[scalar-relativistic CCSD(T)] isolated neutral Br–Sb diatomic system, pair energy minus the sum of the isolated-atom energies, lowest state found (remark: not checked against measurements; less sure, as one determinant describes the pair poorly): pair potential V(r) at r = 0.4 Å = 5070.2 eV
[scalar-relativistic MP2] an isolated pair of neutral B and Pb atoms, lowest electronic state found, relative to the separate atoms (remark: not checked against measurements): pair potential V(r) at r = 0.7 Å = 235.3 eV
[scalar-relativistic LDA] isolated neutral K–Sr diatomic system, pair energy minus the sum of the isolated-atom energies, lowest state found (remark: not checked against measurements): pair potential V(r) at r = 3.25 Å = 0.225 eV, pair potential V(r) at r = 3.5 Å = -0.039 eV, pair potential V(r) at r = 3.75 Å = -0.188 eV, pair potential V(r) at r = 4 Å = -0.257 eV
[scalar-relativistic r²SCAN] an isolated pair of neutral Ti and Sn atoms, lowest electronic state found, relative to the separate atoms (remark: not checked against measurements): pair potential V(r) at r = 0.25 Å = 11222.1 eV, pair potential V(r) at r = 0.3 Å = 7270.9 eV, pair potential V(r) at r = 0.35 Å = 4898.3 eV, pair potential V(r) at r = 0.4 Å = 3432.2 eV, pair potential V(r) at r = 0.45 Å = 2485.4 eV, pair potential V(r) at r = 0.5 Å = 1851.6 eV
[scalar-relativistic ωB97M-V] an isolated pair of neutral C and Nb atoms, lowest electronic state found, relative to the separate atoms (remark: not checked against measurements): pair potential V(r) at r = 0.125 Å = 11345.6 eV, pair potential V(r) at r = 0.15 Å = 8190.9 eV, pair potential V(r) at r = 0.2 Å = 4793.9 eV, pair potential V(r) at r = 0.25 Å = 3103.1 eV, pair potential V(r) at r = 0.3 Å = 2066.2 eV, pair potential V(r) at r = 0.35 Å = 1410.9 eV
[scalar-relativistic ωB97M-V] isolated neutral N–Ag diatomic system, pair energy minus the sum of the isolated-atom energies, lowest state found (remark: not checked against measurements): pair potential V(r) at r = 1 Å = 43.96 eV, pair potential V(r) at r = 1.1 Å = 26.91 eV, pair potential V(r) at r = 1.2 Å = 16.29 eV, pair potential V(r) at r = 1.3 Å = 9.600 eV, pair potential V(r) at r = 1.4 Å = 5.360 eV, pair potential V(r) at r = 1.5 Å = 2.667 eV
[scalar-relativistic LDA] isolated neutral K–Ta diatomic system, pair energy minus the sum of the isolated-atom energies, lowest state found (remark: not checked against measurements; lacks spin-orbit coupling, which matters here): pair potential V(r) at r = 1.6 Å = 10.91 eV, pair potential V(r) at r = 1.8 Å = 4.363 eV, pair potential V(r) at r = 2 Å = 1.619 eV, pair potential V(r) at r = 2.2 Å = 0.400 eV, pair potential V(r) at r = 2.4 Å = -0.411 eV, pair potential V(r) at r = 2.6 Å = -0.884 eV
[scalar-relativistic MP2] an isolated pair of neutral Cs and La atoms, lowest electronic state found, relative to the separate atoms (remark: not checked against measurements): pair potential V(r) at r = 2.6 Å = 1.281 eV, pair potential V(r) at r = 3 Å = 0.274 eV, pair potential V(r) at r = 3.25 Å = 0.035 eV
[scalar-relativistic Hartree-Fock] isolated neutral Co–Pd diatomic system, pair energy minus the sum of the isolated-atom energies, lowest state found (remark: not checked against measurements): pair potential V(r) at r = 1.3 Å = 34.47 eV, pair potential V(r) at r = 1.4 Å = 23.14 eV, pair potential V(r) at r = 1.5 Å = 15.16 eV, pair potential V(r) at r = 1.6 Å = 9.755 eV, pair potential V(r) at r = 1.8 Å = 3.631 eV, pair potential V(r) at r = 2 Å = 1.024 eV
[scalar-relativistic ωB97M-V] isolated neutral Br–Kr diatomic system, pair energy minus the sum of the isolated-atom energies, lowest state found (remark: not checked against measurements): pair potential V(r) at r = 2.2 Å = 2.288 eV, pair potential V(r) at r = 2.4 Å = 1.037 eV, pair potential V(r) at r = 2.6 Å = 0.435 eV, pair potential V(r) at r = 2.8 Å = 0.155 eV, pair potential V(r) at r = 3 Å = 0.031 eV
[scalar-relativistic PBE0] isolated neutral Sn–Xe diatomic system, pair energy minus the sum of the isolated-atom energies, lowest state found (remark: not checked against measurements): pair potential V(r) at r = 1.4 Å = 66.87 eV, pair potential V(r) at r = 1.5 Å = 47.25 eV, pair potential V(r) at r = 1.6 Å = 33.53 eV, pair potential V(r) at r = 1.8 Å = 16.84 eV, pair potential V(r) at r = 2 Å = 8.331 eV, pair potential V(r) at r = 2.2 Å = 4.004 eV
[scalar-relativistic MP2] isolated neutral Kr–Rh diatomic system, pair energy minus the sum of the isolated-atom energies, lowest state found (remark: not checked against measurements; less sure, as one determinant describes the pair poorly): pair potential V(r) at r = 2.6 Å = -0.361 eV
[scalar-relativistic Hartree-Fock] an isolated pair of neutral Sb and Ta atoms, lowest electronic state found, relative to the separate atoms (remark: not checked against measurements; lacks spin-orbit coupling, which matters here): pair potential V(r) at r = 1.1 Å = 192.5 eV, pair potential V(r) at r = 1.2 Å = 128.5 eV, pair potential V(r) at r = 1.3 Å = 86.53 eV, pair potential V(r) at r = 1.4 Å = 58.50 eV, pair potential V(r) at r = 1.5 Å = 39.70 eV, pair potential V(r) at r = 1.6 Å = 26.84 eV
[scalar-relativistic Hartree-Fock] an isolated pair of neutral Na and Pb atoms, lowest electronic state found, relative to the separate atoms (remark: not checked against measurements): pair potential V(r) at r = 0.25 Å = 8617.8 eV, pair potential V(r) at r = 0.3 Å = 5546.8 eV, pair potential V(r) at r = 0.35 Å = 3753.1 eV, pair potential V(r) at r = 0.4 Å = 2635.7 eV, pair potential V(r) at r = 0.45 Å = 1894.3 eV, pair potential V(r) at r = 0.5 Å = 1382.9 eV
[scalar-relativistic LDA] isolated neutral Cr–Tc diatomic system, pair energy minus the sum of the isolated-atom energies, lowest state found (remark: not checked against measurements): pair potential V(r) at r = 1.2 Å = 26.40 eV, pair potential V(r) at r = 1.3 Å = 11.80 eV, pair potential V(r) at r = 1.4 Å = 3.328 eV, pair potential V(r) at r = 1.5 Å = -1.332 eV, pair potential V(r) at r = 1.6 Å = -3.628 eV, pair potential V(r) at r = 1.8 Å = -4.650 eV
[scalar-relativistic CCSD(T)] isolated neutral Mn–Sr diatomic system, pair energy minus the sum of the isolated-atom energies, lowest state found (remark: not checked against measurements): pair potential V(r) at r = 0.8 Å = 308.1 eV, pair potential V(r) at r = 0.9 Å = 183.8 eV, pair potential V(r) at r = 1 Å = 114.7 eV, pair potential V(r) at r = 1.1 Å = 72.55 eV, pair potential V(r) at r = 1.2 Å = 46.83 eV, pair potential V(r) at r = 1.3 Å = 30.69 eV
[scalar-relativistic CCSD(T)] an isolated pair of neutral Sb and Tl atoms, lowest electronic state found, relative to the separate atoms (remark: not checked against measurements): pair potential V(r) at r = 0.9 Å = 564.7 eV, pair potential V(r) at r = 1 Å = 359.4 eV, pair potential V(r) at r = 1.1 Å = 229.0 eV
[scalar-relativistic PBE0] isolated neutral Be–Tc diatomic system, pair energy minus the sum of the isolated-atom energies, lowest state found (remark: not checked against measurements): pair potential V(r) at r = 0.35 Å = 1027.9 eV, pair potential V(r) at r = 0.4 Å = 723.1 eV, pair potential V(r) at r = 0.45 Å = 520.7 eV, pair potential V(r) at r = 0.5 Å = 383.7 eV, pair potential V(r) at r = 0.6 Å = 221.0 eV, pair potential V(r) at r = 0.7 Å = 132.9 eV
[scalar-relativistic r²SCAN] isolated neutral Al–Ta diatomic system, pair energy minus the sum of the isolated-atom energies, lowest state found (remark: not checked against measurements; lacks spin-orbit coupling, which matters here): pair potential V(r) at r = 1.5 Å = 13.11 eV, pair potential V(r) at r = 1.6 Å = 8.413 eV, pair potential V(r) at r = 1.8 Å = 2.979 eV, pair potential V(r) at r = 2 Å = 0.070 eV, pair potential V(r) at r = 2.2 Å = -1.370 eV, pair potential V(r) at r = 2.4 Å = -1.986 eV
[scalar-relativistic r²SCAN] isolated neutral Cr–Ga diatomic system, pair energy minus the sum of the isolated-atom energies, lowest state found (remark: not checked against measurements): pair potential V(r) at r = 1.2 Å = 38.96 eV, pair potential V(r) at r = 1.3 Å = 25.08 eV, pair potential V(r) at r = 1.4 Å = 16.24 eV, pair potential V(r) at r = 1.5 Å = 10.59 eV, pair potential V(r) at r = 1.6 Å = 6.794 eV, pair potential V(r) at r = 1.8 Å = 2.306 eV
[scalar-relativistic ωB97M-V] an isolated pair of neutral Os and Bi atoms, lowest electronic state found, relative to the separate atoms (remark: not checked against measurements): pair potential V(r) at r = 0.45 Å = 8211.3 eV, pair potential V(r) at r = 0.5 Å = 5702.8 eV, pair potential V(r) at r = 0.6 Å = 2980.8 eV, pair potential V(r) at r = 0.7 Å = 1676.4 eV, pair potential V(r) at r = 0.8 Å = 985.0 eV, pair potential V(r) at r = 0.9 Å = 599.9 eV
[scalar-relativistic MP2] isolated neutral Zr–Tl diatomic system, pair energy minus the sum of the isolated-atom energies, lowest state found (remark: not checked against measurements): pair potential V(r) at r = 0.35 Å = 10891.9 eV
[scalar-relativistic CCSD(T)] isolated neutral Ne–Sc diatomic system, pair energy minus the sum of the isolated-atom energies, lowest state found (remark: not checked against measurements): pair potential V(r) at r = 0.4 Å = 967.7 eV, pair potential V(r) at r = 0.45 Å = 712.6 eV, pair potential V(r) at r = 0.5 Å = 519.7 eV, pair potential V(r) at r = 0.6 Å = 285.3 eV, pair potential V(r) at r = 0.7 Å = 167.9 eV, pair potential V(r) at r = 0.8 Å = 105.8 eV
[scalar-relativistic LDA] isolated neutral Co–Ag diatomic system, pair energy minus the sum of the isolated-atom energies, lowest state found (remark: not checked against measurements): pair potential V(r) at r = 2.2 Å = -2.226 eV